DFT results

La2PSe (R-3m) was studied in r2SCAN+rVV10, where its La 5d projected DOS at the Fermi level (states/eV per La atom) equals 0.59, its La 4f projected DOS at the Fermi level (states/eV per La atom) equals 0.095, its P 3p projected DOS at the Fermi level (states/eV per P atom) equals 0.061 and its Se 4p projected DOS at the Fermi level (states/eV per Se atom) equals 0.062.
Within r²SCAN, LaMnGa3 (I-4m2) is found to have a La 5d projected DOS at the Fermi level (states/eV per La atom) of 0.55, a La 4f projected DOS at the Fermi level (states/eV per La atom) of 0.079, a Mn 3d projected DOS at the Fermi level (states/eV per Mn atom) of 0.42, a Ga 4s projected DOS at the Fermi level (states/eV per Ga atom) of 0.035 and a Ga 4p projected DOS at the Fermi level (states/eV per Ga atom) of 0.19.
Within r²SCAN, monoclinic Ti6RuGa3 (#11) is found to have a Ti 3d projected DOS at the Fermi level (states/eV per Ti atom) of 0.81, a Ru 4d projected DOS at the Fermi level (states/eV per Ru atom) of 0.17, a Ga 4s projected DOS at the Fermi level (states/eV per Ga atom) of 0.008 and a Ga 4p projected DOS at the Fermi level (states/eV per Ga atom) of 0.14.
tetragonal BaPd4Au8 (#139) was studied in r²SCAN, where its Ba 5d projected DOS at the Fermi level (states/eV per Ba atom) equals 0.23, its Pd 4d projected DOS at the Fermi level (states/eV per Pd atom) equals 0.34 and its Au 5d projected DOS at the Fermi level (states/eV per Au atom) equals 0.10.
Within r²SCAN, cubic TiRhZnIn (#216) is found to have a Ti 3d projected DOS at the Fermi level (states/eV per Ti atom) of 0.73, a Rh 4d projected DOS at the Fermi level (states/eV per Rh atom) of 0.26, a Zn 3d projected DOS at the Fermi level (states/eV per Zn atom) of 0.013, an In 5s projected DOS at the Fermi level (states/eV per In atom) of 0.005 and an In 5p projected DOS at the Fermi level (states/eV per In atom) of 0.16.
Within r²SCAN, orthorhombic FrAuTl2 (#63) is found to have an Au 5d projected DOS at the Fermi level (states/eV per Au atom) of 0.11, a Tl 6s projected DOS at the Fermi level (states/eV per Tl atom) of 0.077 and a Tl 6p projected DOS at the Fermi level (states/eV per Tl atom) of 1.05.
Within r²SCAN, orthorhombic Ca3Zn2Si3 (#63) is found to have a Ca 3d projected DOS at the Fermi level (states/eV per Ca atom) of 0.39, a Zn 3d projected DOS at the Fermi level (states/eV per Zn atom) of 0.008 and a Si 3p projected DOS at the Fermi level (states/eV per Si atom) of 0.21.
orthorhombic Y3PdN (#63) was studied in r²SCAN, where its Y 4d projected DOS at the Fermi level (states/eV per Y atom) equals 0.73, its Pd 4d projected DOS at the Fermi level (states/eV per Pd atom) equals 0.14 and its N 2p projected DOS at the Fermi level (states/eV per N atom) equals 0.080.
monoclinic Sc6C2ON2 (#12) was studied in r²SCAN, where its Sc 3d projected DOS at the Fermi level (states/eV per Sc atom) equals 0.27, its C 2p projected DOS at the Fermi level (states/eV per C atom) equals 0.10, its O 2p projected DOS at the Fermi level (states/eV per O atom) equals 0.015 and its N 2p projected DOS at the Fermi level (states/eV per N atom) equals 0.016.
Within r²SCAN, hexagonal Zr6GeTe2 (#189) is found to have a Zr 4d projected DOS at the Fermi level (states/eV per Zr atom) of 0.90, a Ge 4s projected DOS at the Fermi level (states/eV per Ge atom) of 0.012, a Ge 4p projected DOS at the Fermi level (states/eV per Ge atom) of 0.12, a Te 5s projected DOS at the Fermi level (states/eV per Te atom) of 0.011 and a Te 5p projected DOS at the Fermi level (states/eV per Te atom) of 0.074.
Within r²SCAN, tetragonal La2Pt3Ge4Si (#115) is found to have a La 5d projected DOS at the Fermi level (states/eV per La atom) of 0.41, a La 4f projected DOS at the Fermi level (states/eV per La atom) of 0.096, a Pt 5d projected DOS at the Fermi level (states/eV per Pt atom) of 0.23, a Ge 4s projected DOS at the Fermi level (states/eV per Ge atom) of 0.060, a Ge 4p projected DOS at the Fermi level (states/eV per Ge atom) of 0.28 and a Si 3p projected DOS at the Fermi level (states/eV per Si atom) of 0.13.
Within r²SCAN, Ti5Al (P-62m) is found to have a Ti 3d projected DOS at the Fermi level (states/eV per Ti atom) of 0.79 and an Al 3p projected DOS at the Fermi level (states/eV per Al atom) of 0.13.
Within r²SCAN, LiPuN2 (I41/amd) is found to have a Pu 6d projected DOS at the Fermi level (states/eV per Pu atom) of 0.076, a Pu 5f projected DOS at the Fermi level (states/eV per Pu atom) of 0.93 and a N 2p projected DOS at the Fermi level (states/eV per N atom) of 0.082.
tetragonal Ti2Cu3 (#129) was studied in r²SCAN, where its Ti 3d projected DOS at the Fermi level (states/eV per Ti atom) equals 0.53 and its Cu 3d projected DOS at the Fermi level (states/eV per Cu atom) equals 0.040.
Within r²SCAN, cubic MgCoRhGa (#216) is found to have a Co 3d projected DOS at the Fermi level (states/eV per Co atom) of 0.39, a Rh 4d projected DOS at the Fermi level (states/eV per Rh atom) of 0.22, a Ga 4s projected DOS at the Fermi level (states/eV per Ga atom) of 0.035 and a Ga 4p projected DOS at the Fermi level (states/eV per Ga atom) of 0.24.
Within r2SCAN+rVV10, rhombohedral Y8GaGe3Te4 (#166) is found to have a Te 5p projected DOS at the Fermi level (states/eV per Te atom) of 0.082.
tetragonal Y5AuTe4 (#87) was studied in r2SCAN+rVV10, where its Y 4d projected DOS at the Fermi level (states/eV per Y atom) equals 0.41, its Au 5d projected DOS at the Fermi level (states/eV per Au atom) equals 0.045, its Te 5s projected DOS at the Fermi level (states/eV per Te atom) equals 0.005 and its Te 5p projected DOS at the Fermi level (states/eV per Te atom) equals 0.049.
AuSb (Cm) was studied in r²SCAN, where its Au 5d projected DOS at the Fermi level (states/eV per Au atom) equals 0.085, its Sb 5s projected DOS at the Fermi level (states/eV per Sb atom) equals 0.033 and its Sb 5p projected DOS at the Fermi level (states/eV per Sb atom) equals 0.43.
cubic TlTe2O6 (#227) was studied in r²SCAN, where its Tl 6s projected DOS at the Fermi level (states/eV per Tl atom) equals 0.00, its Tl 6p projected DOS at the Fermi level (states/eV per Tl atom) equals 0.003, its Te 5s projected DOS at the Fermi level (states/eV per Te atom) equals 0.051, its Te 5p projected DOS at the Fermi level (states/eV per Te atom) equals 0.009 and its O 2p projected DOS at the Fermi level (states/eV per O atom) equals 0.024.
monoclinic KTl2IrBr8 (#10) was studied in r2SCAN+rVV10, where its Tl 6s projected DOS at the Fermi level (states/eV per Tl atom) equals 0.86, its Tl 6p projected DOS at the Fermi level (states/eV per Tl atom) equals 0.011, its Ir 5d projected DOS at the Fermi level (states/eV per Ir atom) equals 0.75 and its Br 4p projected DOS at the Fermi level (states/eV per Br atom) equals 0.44.
Within r2SCAN+rVV10, Ag3P2S8 (P-3m1) is found to have an Ag 4d projected DOS at the Fermi level (states/eV per Ag atom) of 0.19, a P 3p projected DOS at the Fermi level (states/eV per P atom) of 0.011 and a S 3p projected DOS at the Fermi level (states/eV per S atom) of 0.24.
orthorhombic PdSn3 (#64) was studied in r²SCAN, where its Pd 4d projected DOS at the Fermi level (states/eV per Pd atom) equals 0.21, its Sn 5s projected DOS at the Fermi level (states/eV per Sn atom) equals 0.10 and its Sn 5p projected DOS at the Fermi level (states/eV per Sn atom) equals 0.31.
tetragonal La2Pd2Pt4P (#139) was studied in r²SCAN, where its La 5d projected DOS at the Fermi level (states/eV per La atom) equals 0.33, its La 4f projected DOS at the Fermi level (states/eV per La atom) equals 0.046, its Pd 4d projected DOS at the Fermi level (states/eV per Pd atom) equals 0.17, its Pt 5d projected DOS at the Fermi level (states/eV per Pt atom) equals 0.24 and its P 3p projected DOS at the Fermi level (states/eV per P atom) equals 0.16.
Within r2SCAN+U, rhombohedral Mg3Cr3O8 (#166) is found to have a Cr 3d projected DOS at the Fermi level (states/eV per Cr atom) of 0.36 and an O 2p projected DOS at the Fermi level (states/eV per O atom) of 0.066.